Calculated properties

Q: What does r2SCAN give for C7Zr8 [No. 225]?
A: The formation energy is -1.0 eV/atom.

Q: What does r2SCAN+rVV10 give for CdGaInS4 [No. 82]?
A: The formation energy is -0.8 eV/atom.

Q: What does r2SCAN+rVV10 give for Ag4Ca3F18Li2Mg3 [No. 123]?
A: The formation energy is -3.2 eV/atom.

Q: What does r2SCAN+rVV10 give for SbSe2 [No. 36]?
A: The formation energy is -0.2 eV/atom.

Q: What does r2SCAN+rVV10 give for O3SeSi2 [No. 5]?
A: The formation energy is -2.3 eV/atom.

Q: What does r2SCAN give for N11NaNb4Sc2Ti4 [No. 164]?
A: The formation energy is -1.7 eV/atom.

Task: estimate the r2SCAN+rVV10 result for GaIn3S6 [No. 141].
Answer: formation energy -0.8 eV/atom

Q: What does r2SCAN give for CLa5Sn3 [No. 193]?
A: The formation energy is -0.8 eV/atom.

Q: What does PBEsol give for CoSiZr [No. 62]?
A: The formation energy is -0.9 eV/atom.

Q: What does r2SCAN give for HfNi2Zr2 [No. 127]?
A: The formation energy is -0.3 eV/atom.

Q: What does r2SCAN give for Sn3GeO8 [P2]?
A: The formation energy is -1.8 eV/atom.

Q: What does r2SCAN give for Hg3S3TeZn [No. 160]?
A: The formation energy is -0.3 eV/atom.